Compound  Space group  Method  Formation energy from the elements [eV per atom]
monoclinic NaTlBi  No. 12  r²SCAN+rVV10  -0.2